Calculated properties

formula  case  functional  remark  energy of the transition state less that on the clean surface, both relative to the gas [eV]
dissociation of adsorbed CH3OH into CH2OH* and H* on Ru(0001) bearing 1.3 hexafluoroacetylacetonate per nm²  1.59 nm² cell, hfac: hexafluoroacetylacetonate  optB88-vdW//rev-vdW-DF2  the same calculation in rev-vdW-DF2 missed its lab check on clean surfaces' barriers; the clean surface's cell may differ in width  -0.35